Computed values

MgC2 [P42/mnm], +1% biaxial strain in the (001) plane by r2SCAN (remark: without LO-TO splitting) -> highest Γ-point phonon frequency 1962 1/cm
BaCo<sub>2</sub>C<sub>2</sub> [No. 139] by PET-OMat-S (machine-learned potential) -> bulk modulus B 117 GPa
LuRu<sub>3</sub>B [No. 221] by HSE06 -> lowest zone-center optical phonon frequency (negative if imaginary) 113.4 1/cm
Zr<sub>2</sub>CuAs<sub>4</sub> [No. 115], -1.5% biaxial strain in the (001) plane by MACE-MPA-0 (machine-learned potential) -> strain energy 5.076 meV atom⁻¹, mean in-plane stress σ<sub>∥</sub> (positive = tensile) -3.053 GPa